Computed values

a vacuum-separated Hf0.5Zr0.5O2 (001) slab containing 6 cation planes and constructed from the non-centrosymmetric orthorhombic structure (space group Pca2_1) (polar axis c, Hf and Zr in alternate planes, with 1 × (3 O replaced by 2 N) on each face per 26 Å² cell, faces named by its polarization as cut) was studied in LDA on r²SCAN+rVV10 geometries (remark: not checked against measurements; the film left that phase as it relaxed, and what it became depends on the search), where its excess energy per surface area (mean of both faces, relative to the crystal and free NH3 and H2O at 0 K) equals 5.081 J/m², its energy relative to the bulk monoclinic (P21/c) phase and free NH3 and H2O at 0 K equals 1441.5 meV per cation and its vacuum level at the polarization's positive face minus that at its negative face equals 0.21 eV.